DFT results

SiO2/Si(001), Si atom (bonded to 1 F at 1.58 Å and 3 O at 1.60 to 1.62 Å; bonded to the added F; 3.2 Å into the amorphous SiO2 from the interface) at a Si dangling bond (backed by three O) with added F (charge 0; 2.9 Å into the amorphous SiO2 from the interface) in a stack
functional: HSE06
remark: one small model of the interface
Si IAO charge (ground state): 1.90 e